DFT results

[RPBE] Sn [I4₁/amd, #141], A5 (β-Sn) structure, shear system (010)[100], other stress components free to relax (remark: not checked against measurements; the structure may change to another form before the highest stress): engineering shear strain γ at the ideal shear strength = 13.1 %
[HSE06 ΔSCF on r²SCAN+rVV10 geometries] wurtzite ZnO(101̄0) bearing 11.9 F per nm² after fluorination, O atom (bonded to Ru; one of 3 alike) of intact adsorbed RuO4, θ = 0.75 nm⁻² (remark: its lab check passed, but had no case like this; the surface is metastable, as it has a lower form; less sure, as electrons probably drifted into a level that the hole pulls down): BE(O 1s) relative to E_vac of the surface prior to adsorption (single-line experimental calibration) = 538.58 eV, oxygen 1s core-electron binding energy shift (ΔCEBE) from the same level in the substrate = 1.33 eV